Task: estimate the r²SCAN result for tetragonal IrSc2O6 [P42/mnm].
Answer: shear modulus 77 GPa and Young's modulus 205 GPa

Task: estimate the r²SCAN result for cubic Ru3TaB [Pm-3m].
Answer: shear modulus 190 GPa and Young's modulus 470 GPa